HSE06 predicts that tetragonal BaRuP in #129 has a mean atomic volume of 27.1 Å^3/atom.
PBEsol gives monoclinic AlGa3O6 in #7 a one-third of the trace of the high-frequency dielectric tensor of 4.347 and a long-wavelength index of refraction (isotropic average) of 2.085.
PBEsol gives monoclinic SrScS2Cl in #12 a directionally averaged hole effective mass (harmonic mean) of 0.691 m_0.
r²SCAN gives hexagonal Ba2PdCuP2 in #187 a formation enthalpy of -0.99 eV atom⁻¹.
PBEsol predicts that tetragonal BeCu2GeSe4 in #82 has a formation enthalpy of -0.37 eV atom⁻¹.
r²SCAN predicts that rhombohedral FrKBr2 in #166 has a ρ of 4.037 g/cc, an average nearest-neighbor distance of 3.441 Å, a unit cell dimension a of 4.919 Å, a unit cell dimension c of 24.85 Å and a mean distance d_avg of the 6 nearest atoms from the Br site of 3.522 Å.
HSEsol gives cubic V2WMo in #225 (P = 3 GPa) a calculated band gap Eg of 0.00 eV.
r²SCAN predicts that triclinic SrCu2SiS3Se in #1 has an εs of 10.6.
LDA predicts that YInSi2O7 in C2 has a directionally averaged hole effective mass (harmonic mean) of 2.553 m_0.
rev-vdW-DF2 predicts that ZrAgIn in P63/mmc (remark: doubtful: it includes the strain energy of another functional's geometry) has a formation enthalpy of -0.20 eV atom⁻¹.
PBEsol gives Zr2Ti3VO2 in Imm2 a ρ of 6.061 g/cc, an average nearest-neighbor distance of 2.113 Å, a unit cell dimension a of 4.581 Å, a unit-cell edge length b of 5.920 Å, a unit cell dimension c of 8.264 Å and a mean nearest-neighbour (NN) distance of titanium for a coordination number of 2 of 2.063 Å.
HSE06 predicts that orthorhombic InGa3PSb2As in #25 (ε_[001] = -3%, uniaxial) (remark: without LO-TO splitting) has an ω_max(Γ) of 319 cm^-1.
r²SCAN predicts that Hf2N2Se in P63/mmc has a ρ of 10.40 g/cc, an average nearest-neighbor distance of 2.277 Å, a unit cell dimension a of 3.607 Å, a unit cell dimension c of 13.15 Å and a shortest interatomic distance involving Hf of 2.125 Å.
r2SCAN+D3(BJ) gives trigonal TiP2O6F2 in #164 ((0001) plane strained biaxially by +0.75%) a strain energy of 1.142 meV per atom and a mean biaxial stress (tension positive) of 1.927 GPa.
vdW-DF2 gives tetragonal Ag2Si in #129 a formation enthalpy of 0.40 eV atom⁻¹.
r²SCAN predicts that rhombohedral AgPbP in #160 has a lowest zone-center optical phonon frequency (negative if imaginary) of 45.39 cm^-1.
PBEsol predicts that hexagonal ScAgGa in #187 has a mean atomic volume of 17.9 Å^3/atom.
r²SCAN gives rhombohedral Ca2OS in #166 (remark: without LO-TO splitting) an ω_max(Γ) of 359 cm^-1.
LDA gives tetragonal CsKH2Cl4 in #97 (remark: without LO-TO splitting) an ω_max(Γ) of 1190 cm^-1.
PBEsol predicts that hexagonal ScZn3 in #194 (lattice parameters set to TiZn3 values) has an electronic density of states near the Fermi level (within about 0.2 eV) of 0.490 states/eV per atom.
r²SCAN predicts that rhombohedral Sr3Ca3SnS8 in #166 (ε_[11-20] = +3%, uniaxial) has an average transverse strain of -0.736 %.
PET-OMAD-S (machine-learned potential) gives rhombohedral SnZrCl6 in #148 a mean atomic volume of 27.3 Å^3/atom.
mBEEF predicts that tetragonal scandium orthoniobate in #88 (remark: doubtful) has a directionally averaged hole effective mass (harmonic mean) of 1.978 m_0.
r2SCAN+SOC predicts that trigonal Mg2Pd3Sb in #164 ((0001) plane strained biaxially by +2.4%) (remark: doubtful) has a strain energy of 12.22 meV per atom.
r²SCAN predicts that MnFeNiGa in F-43m (at 10 GPa) (remark: without LO-TO splitting) has an ω_max(Γ) of 294 cm^-1.
MN15-L predicts that rhombohedral ZnAlPSe in #160 has a directionally averaged hole effective mass (harmonic mean) of 0.379 m_0.
r²SCAN gives monoclinic MgPbCdCuTe4 in #10 a formation enthalpy of -0.36 eV atom⁻¹.
PBEsol predicts that rhombohedral NaLa2FeO6 in #148 has a polycrystalline shear modulus in the Voigt-Reuss-Hill approximation of 40.02 GPa, a polycrystalline Young's modulus (Hill) of 107.3 GPa, an elastic tensor component C11 of 182.1 GPa, an elastic tensor component C12 of 70.57 GPa, an elastic tensor component C13 of 73.74 GPa and an elastic tensor component C33 of 209.2 GPa.
LDA gives cubic Ag3Ga in #221 ((111) plane strained biaxially by +1.6%) (remark: without LO-TO splitting) an ω_max(Γ) of 177 cm^-1.
r²SCAN gives orthorhombic Rb2Na2TiTe4 in #21 a ρ of 3.446 g/cc, an average nearest-neighbor distance of 2.987 Å, a unit cell dimension a of 7.124 Å, a unit-cell edge length b of 14.78 Å, a unit cell dimension c of 7.096 Å and a mean nearest-neighbour (NN) distance of rubidium for a coordination number of 14 of 4.275 Å.
HSE06 predicts that monoclinic Mg2Zn3HgO6 in #5 has a mean nearest-neighbour (NN) distance of magnesium for a coordination number of 6 of 2.145 Å and a mean nearest-neighbour (NN) distance of zinc for a coordination number of 6 of 2.171 Å.
PET-OMat-S (machine-learned potential) gives In4GaN2Sb3 in R3m a polycrystalline shear modulus in the Voigt-Reuss-Hill approximation of 13.32 GPa, a polycrystalline Young's modulus (Hill) of 36.46 GPa, an elastic tensor component C11 of 56.93 GPa, an elastic tensor component C12 of 36.14 GPa, an elastic tensor component C13 of 35.93 GPa and an elastic tensor component C33 of 94.74 GPa.